Computed values

Crystal, Case, Theory, Remark, Lowest harmonic frequency in the band [cm^-1], Harmonic vibrational frequency of the band's highest mode [cm^-1]
α-cristobalite SiO2(101) surface with 4.9 single silanol groups per nm², "band of the C-C stretch of CH3 bonded to C (mixed with the rock of CH3 bonded to C; the lower in wavenumber of 2 such; 4 modes per cell) at the reacting site after the step O-H* + Hf(NEt2)4 → O-Hf(NEt2)3* + HNEt2, 1.6 nm² cell", r2SCAN+rVV10, such values missed their lab check in r2SCAN+rVV10; the product may have lower forms, 899, 920